{"formula": "α-cristobalite SiO₂(101) surface with 4.9 single silanol groups per nm²", "case": "adsorbed product of the step O-H* + Fe(iPr-amd)2 → O-Fe(iPr-amd)* + HiPr-amd (iPr-amd = N,N'-diisopropylacetamidinato), surface concentration Γ = 0.61 nm⁻²", "xc": "r2SCAN on r2SCAN+rVV10 geometries", "remark": "the product may have lower forms", "adsorbate-induced VL shift vs. the surface before adsorption [eV]": -0.65}
{"formula": "β-Si3N4(0001) with 6.0 NH2 and 6.0 NH per nm²", "case": "adsorbed product of the step Fe(CO)5 → Fe(CO)4* + CO, coverage 0.67 per nm²", "xc": "r2SCAN on r2SCAN+rVV10 geometries", "remark": "the product may have lower forms", "adsorbate-induced VL shift vs. the surface before adsorption [eV]": 1.11}
{"formula": "bare Ge(100), with buckled dimers (p(2×2))", "case": "reacted NH (inserted into a surface Ge-Ge bond), coverage 0.78 per nm²", "xc": "r2SCAN on r2SCAN+rVV10 geometries", "remark": "other products may be lower", "adsorbate-induced VL shift vs. the surface before adsorption [eV]": -0.03}
{"formula": "amorphous Si2N2O with 1.7 NH2, 3.4 OH and 3.4 NH per nm²", "case": "intact adsorbed MeCHO, coverage 0.85 per nm²", "xc": "r2SCAN on r2SCAN+rVV10 geometries", "remark": "one small patch, and a learned potential made the glass; the surface is metastable, as it has a lower form; at best metastable, as a reacted form is lower", "adsorbate-induced VL shift vs. the surface before adsorption [eV]": -0.34}
{"formula": "Si₀.₅Ge₀.₅(100)-p(2×2) (clean, asymmetric-dimer model)", "case": "reacted XeF2 (split into Xe (with no bond to the surface) and 2 × F (on Si)), surface concentration Γ = 0.82 nm⁻²", "xc": "r2SCAN on r2SCAN+rVV10 geometries", "remark": "one random arrangement of the alloy; other products may be lower", "adsorbate-induced VL shift vs. the surface before adsorption [eV]": 0.22}
{"formula": "(0001) face of wurtzite-structure ZnO after hydroxylation, carrying 5.6 OH bridges per nm²", "case": "adsorbed product of the step O-H* + Ti(OiPr)4 → O-Ti(OiPr)3* + iPrOH, surface concentration Γ = 0.92 nm⁻²", "xc": "r2SCAN on r2SCAN+rVV10 geometries", "remark": "the slab has an unscreened polarization field; the product may have lower forms", "adsorbate-induced VL shift vs. the surface before adsorption [eV]": 1.53}
{"formula": "bare α-Al2O3(0001)", "case": "intact adsorbed C2H2, coverage 0.73 per nm²", "xc": "r2SCAN on r2SCAN+rVV10 geometries", "adsorbate-induced VL shift vs. the surface before adsorption [eV]": 0.26}